DFT results

compound & space group & theory & mean atomic volume [A^3/atom] \\
\hline
Ba$_{5}$Au$_{2}$Sb & I4/mcm & r2SCAN & 38.8 \\
IrPdAl$_{4}$ & C2/m & r2SCAN & 14.3 \\
CaAl4 & I4/mmm & r2SCAN & 21.0 \\
AcReO$_{4}$F$_{2}$ & P1 & r2SCAN & 17.5 \\
Ti$_{8}$CuSn$_{2}$ & C2/m & r2SCAN & 17.4 \\
Mg6CrVO8 & P4/mmm & r2SCAN+U & 9.6 \\
CaPdTeO$_{6}$ & P-31c & r2SCAN & 12.9 \\
K2Tl2SnO6 & C2/m & r2SCAN & 16.4 \\
Sr$_{2}$ScTaO$_{6}$ & P2$_{1}$/c & r2SCAN & 13.1 \\
La3Au4Al7 & C2/m & r2SCAN & 20.7 \\
Co5NiGa6 & Cmmm & r2SCAN & 11.8 \\
LaCuZnAl$_{2}$ & Imm2 & r2SCAN & 19.5 \\